First-principles data

We ran HSE06@PBE on an isolated sheet of HAlSO and found that its electron affinity is 1.78 eV.

When a (001)-oriented surface of Ti3CuAl2 [No. 10] (6.8 Å thick film) is calculated with LDA, the work function is 4.62 eV.

We ran PBE on an isolated sheet of Sc2Te3 and found that its ionization potential is 5.38 eV.

When a Cl substitutional on Se in a sheet of Ga2SeS (1-in-8 replacement) is calculated with PBE, the computed gap between filled and empty levels is 0.000 eV.

When a neutral Al vacancy in β-CoAl (calculated in a cell of 32 atoms) is calculated with PBEsol, the mean outward shift of the defect site's first shell of neighbours is -0.011 Å and the largest shift of a host atom is 0.040 Å.

We ran PBE on an Al substitutional on Ge (site 1 of 2) in Ge3SiO8 [No. 65] (1-in-6 replacement) and found that its lattice constant a is 6.220 Å, its lattice constant b is 6.281 Å, its lattice constant c is 5.714 Å, its mean distance from the doped site to its 6 nearest neighbours is 1.910 Å and its change in volume per atom is -0.408 %.

When a (010)-oriented surface of CoNiGeSi [No. 26] (11.6 Å thick film) is calculated with r2SCAN, the work function is 4.35 eV.

When a (100)-oriented surface of SnSi3 [No. 42] (d_slab = 8.1 Å, hydrogen termination) is calculated with PW91 (remark: doubtful: it includes the strain energy of another functional's geometry), the surface energy relative to the bulk and H2 molecules is 0.161 J/m².